Computed values

According to DFT-LDA, NbBi (I41md) (+1.6% biaxial strain in the (001) plane) has a lowest optical phonon at the zone centre (negative if imaginary) of 85.40 cm⁻¹.